First-principles data

r2SCAN+rVV10 predicts that a surface N atom (bonded to H and 3 Al; donating an H bond to N; 1.8 Å below the surface's top heavy atom; one of 6 alike) of AlN(10-10) with one NH2 on each surface Al atom and one H on each surface N atom has a r(N-H) of 1.03 Å, a N-Al bond length (min) of 1.88 Å, a longest N–Al bond length of 1.90 Å and a H-bond distance between its own H and the accepting N atom of 2.24 Å.
RPBE//r2SCAN+rVV10 predicts that the etch step *Al + *Cl → AlCl(g) (the Al is an adatom, and takes Cl from the terrace) on NiAl(110) surface carrying 1.1 Cl atoms per nm² on its terrace (0.92 nm² cell) (remark: not checked against measurements) has an energy change of reaction through to fully separated products of 0.45 eV, a ΔE to the adsorbed final state, prior to desorption of -1.52 eV and an E_des of the gaseous product of 1.97 eV.
r2SCAN+rVV10 predicts that a single Cu adatom on a 1-ML pseudomorphic Pt overlayer on Ru(0001) (remark: the added element's arrangement is assumed) has a closest Pt separation at the diffusion saddle point (lowest-barrier hop) of 2.43 Å, a height above the topmost atom of the clean surface at the saddle point of the lowest-barrier hop of 1.96 Å, a Bader charge at the saddle point for the most favorable hop of 0.37 e and an absolute Hirshfeld spin moment of the adatom at the saddle point of the easiest hop of 0.00 μ_B.
DFT (r2SCAN) predicts that interstitial C at the intrinsic stacking fault on (111) in cubic iridium (Ir) (space group Fm-3m, no. 225) (remark: not checked against measurements) has a minimum segregation energy over the fault sites (E_seg < 0 when bound) of 0.126 eV and a minimum segregation energy among sites near the fault, negative if attractive of 0.020 eV.
RPBE gives a V_Rh-Mo_Rh pair in cubic metallic rhodium (Rh) (space group Fm-3m, no. 225) (in the lowest form on its migration path) (remark: the same calculation in PBEsol missed its lab check) a relaxation volume of -3.5 Å³.
DFT (PBEsol) gives w-Ga0.75Sc0.25N:Al with Al at 16.7% of cation sites (stress-free, one quasi-random Ga28Sc12Al8N48 cell, uniform polarization reversal through the layered hexagonal structure) (remark: the same calculation in r2SCAN+rVV10 missed its lab check; real films switch at far lower fields) an Ec (intrinsic, max. path slope, forward) of 22.2 MV/cm and a backward intrinsic coercive field (maximum-slope estimate from the switching path) of 22.1 MV/cm.
r2SCAN+rVV10//rev-vdW-DF2 gives the reaction SiF3I* → SiF2I* + F* on Si-terminated TaSi2(10-12) (remark: the same calculation in rev-vdW-DF2 missed its lab check; a lower path, on which other bonds change too, may exist) an activation energy from the adsorbed reactant of 0.82 eV and an ETS relative to the gas-phase reactant of 0.45 eV.
harmonic transition-state theory on RPBE//rev-vdW-DF2 gives the reaction Al(CH3)3* + CuCl* → Al(CH3)3Cl* + Cu* on Cu(111) (remark: the path may rise further; a lower minimum than the products' lies just after the saddle; only an estimate, as no saddle converged) a common logarithm of the rate constant of the back reaction in s⁻¹ per site, at 300 °C and unit coverages of 13.1.
r2SCAN molecular dynamics gives the recoil ejection of SiF from the surface of F-substituted H:Si(100)-(2×1) (5.1 F/nm² replacing H, originally one H per dimer atom) (kick along the outward normal to the group SiF as a whole, which has 3 Si-Si bonds to the surface and whose Si lies 1.52 Å below the highest atom, 1.18 nm² cell at 0 K, one trajectory after a recoil of 8.61 eV) a peak restoring force F_max on SiF of 4.55 eV/Å, a Δz(SiF) at peak force of 1.19 Å, an ejection angle from the surface normal as the SiF clears the surface of 40 degrees, a lateral center-of-mass kinetic energy of SiF upon detachment from the surface of 0.45 eV, a ro-vibrational KE of SiF upon detachment from the surface of 0.05 eV and an Ek(slab) when the SiF gets clear of the surface of 0.69 eV.
r2SCAN+rVV10 predicts that wurtzite AlN with Sc on 25% of the cation sites, with the dopants filling adjacent basal planes in turn (stress-free, Al36Sc12N48 cell) has a unit-cell edge length a of 3.193 Å and a cell length c of 5.127 Å.
r2SCAN with HSE06 band edges + a polaron self-interaction correction predicts that Sb on Si's site in Si2ON2 (space group Cmc21) (remark: a charge may not be stable; the host's gap may be too narrow; this method missed its lab check) has an E(0/−) - E_VBM of 3.56 eV and an E_CBM - E(0/−) of 3.05 eV.
DFT (PBEsol) predicts that Heusler Ni2ZrGa (r2SCAN structure) (remark: the lattice has imaginary phonons at 295 K in one or more functionals) has a ballistic conductance per unit area across the (001) plane of 0.701 ×10¹⁵ S/m², a ballistic conductance per unit area across the (110) plane of 0.751 ×10¹⁵ S/m² and a ballistic conductance per unit area across the (111) plane of 0.808 ×10¹⁵ S/m².
ωB97X-D3(BJ) gives gaseous RhBr4⁺ (singlet, cation of: rhodium tetrabromide) a zero-point energy EZP of 0.100 eV, a lowest normal-mode frequency (harmonic) of 54 cm-1 and a highest harmonic vibrational frequency of 346 cm-1.
scalar-relativistic Hartree-Fock gives a free pair of neutral silver and cesium atoms (lowest electronic state found, relative to the separate atoms) (remark: not checked against measurements) a potential energy of interaction with the atoms 2.4 Å apart of 1.793 eV and a potential energy of interaction with the atoms 2.6 Å apart of 0.873 eV.
RPBE//rev-vdW-DF2 gives the reaction MoNF4* + H* → MoNF3* + HF* on Mo/N-terminated β-Mo2N(001) a ΔE‡ from the separately adsorbed reactants of 1.48 eV.
rev-vdW-DF2 gives Al(CH3)ClF adsorbed on Al-terminated RuAl(100) a ΔZPE_ads of 0.02 eV, a net Bader charge of the adsorbate of -0.43 e, a Δφ on adsorption at 1.07 nm² per adsorbate of 0.50 eV and a maximum harmonic vibrational wavenumber of the adsorbate of 2995 cm-1.